{"compound": "Au5Ti3", "space_group": "P4/mmm, #123", "method": "HISS", "density of states within about 0.2 eV of the Fermi level [states/eV per atom]": 0.264, "spin polarisation near the Fermi level [%]": -0.27, "largest spin moment on one atom [μB]": 1.198}
{"compound": "Ru3ZrC", "space_group": "Pm-3m, #221", "system": "Y at the Zr position, sublattice concentration 1/8", "method": "OFR2", "density of states within about 0.4 eV of the Fermi level [states/eV per atom]": 0.351}
{"compound": "WGa4", "space_group": "Im-3m", "system": "Mn substituting for W, 1 in 5", "method": "DFT-LDA", "calculated gap between filled and empty levels [eV]": 0.000}
{"compound": "Nb2MoW3Cr2N4", "space_group": "I4mm", "method": "SCAN+rVV10", "remark": "doubtful: it includes the strain energy of another functional's geometry", "energy of mixing from NbMo2CrN2 and NbW2CrN2 in the P4mm structure [meV/atom]": -4.723}
{"compound": "Ag4Mg7Ca3", "space_group": "C2/m, #12", "system": "In at the Mg position (site 2 of 4), sublattice concentration 1/21", "method": "DFT (r2SCAN)", "density of states within about 0.4 eV of the Fermi level [states/eV per atom]": 0.491}
{"compound": "In2Pd4ZrHf", "space_group": "P-6m2, #187", "system": "neutral Pd vacancy (next to 3 Hf, 3 In, 4 Pd and 1 Zr), simulation box of 32 atoms", "method": "DFT (r2SCAN)", "mean outward shift of the defect site's first shell of neighbours [Å]": -0.147, "largest shift of a host atom [Å]": 1.312}
{"compound": "Ga6Sr(1 0 1) surface", "space_group": "P4/nbm, #125", "system": "slab thickness = 11.9 Å", "method": "hybrid DFT (HSE06)", "remark": "doubtful: the cells may differ in a second way, such as a distortion that only some of them made, so their differences needn't come from the stated change", "work function [eV]": 3.58}
{"compound": "MgB4", "space_group": "Pnma", "system": "Cr substituting for Mg, 1 in 8", "method": "DFT (r2SCAN)", "remark": "doubtful: the moment doesn't fit the electron count, so bands are partly filled on this k-mesh", "net spin moment of the cell [μB]": 4.222, "largest spin moment on one atom [μB]": 3.515}
{"compound": "Re2SSeTe2", "space_group": "P-1, #2", "system": "2D form, 1 monolayer", "method": "DFT-LDA", "remark": "doubtful: it includes the strain energy of another functional's geometry", "formation energy [eV per atom]": -0.31}
{"compound": "La6CSb2", "space_group": "Fm-3m", "system": "(111) surface, 17.3 Å film", "method": "DFT (PBEsol)", "density of states within about 0.2 eV of the Fermi level [states/eV per atom]": 1.271}
{"compound": "AlCu2", "space_group": "P-3m1, #164", "method": "DFT (r2SCAN)", "calculated band gap [eV]": 0.00}
{"compound": "BiMoF6", "space_group": "R-3, #148", "system": "neutral Bi vacancy, supercell size: 32 atoms, reference: pure elements", "method": "hybrid DFT (HSE06)", "remark": "doubtful: it includes the strain energy of another functional's geometry", "formation energy [eV]": 2.07}
{"compound": "ordered Hf0.5Zr0.5C", "space_group": "P3m1, #156", "system": "Ta at the Zr position (site 2 of 3), sublattice concentration 1/9", "method": "DFT-LDA", "density of states within about 0.4 eV of the Fermi level [states/eV per atom]": 0.162}
{"compound": "Rh7Nb3(1 0 0) surface", "space_group": "C2/m, #12", "system": "slab thickness = 13.7 Å", "method": "r2SCAN+D3(BJ)-ATM", "density of states within about 0.2 eV of the Fermi level [states/eV per atom]": 0.680}
{"compound": "Ga2CuPd3(1 1 0) surface", "space_group": "P4/mmm, #123", "system": "slab thickness = 6.6 Å", "method": "hybrid DFT (HSE06)", "work function [eV]": 4.79}
{"compound": "TiYSi2O7", "space_group": "C2, #5", "system": "neutral Si vacancy, simulation box of 33 atoms", "method": "DFT (r2SCAN)", "net spin moment of the cell [μB]": 1, "largest spin moment on one atom [μB]": 0.584}
{"compound": "Ga2TeS", "space_group": "P-3m1", "system": "sheet, 1 layer", "method": "HSE06+D3", "mean distance to the nearest neighbour [Å]": 2.469, "height between the outermost atoms [Å]": 4.767, "lattice constant a [Å]": 3.838}
{"compound": "NaBaHgBi", "space_group": "F-43m", "method": "HSE12s", "calculated widest gap near the Fermi level [eV]": 0.948, "calculated gap between filled and empty levels [eV]": 0.948}
{"compound": "Fe2BaSi2(1 0 0) surface", "space_group": "I4/mmm, #139", "system": "slab thickness = 8.1 Å", "method": "DFT (r2SCAN)", "net magnetic moment [μB per atom]": 0.78}
{"compound": "Ti2Zr4Ge3", "space_group": "Amm2, #38", "method": "SevenNet-l3i5 (machine-learned potential)", "formation energy [eV per atom]": -0.59}
{"compound": "ordered W0.5Mo0.5", "space_group": "Amm2, #38", "method": "EAM (force field)", "volume [Å³ per atom]": 15.9}
{"compound": "InKO2", "space_group": "R-3m, #166", "system": "Si at the In position, sublattice concentration 1/7", "method": "DFT (PBEsol)", "substitution energy [eV]": -0.84}
{"compound": "PtCa2Ge2", "space_group": "C2/m, #12", "method": "rMS-RPBEl", "density of states within about 0.4 eV of the Fermi level [states/eV per atom]": 0.407}
{"compound": "In3Se4", "space_group": "R-3m, #166", "method": "r2SCAN-L", "density of states within about 0.2 eV of the Fermi level [states/eV per atom]": 0.164}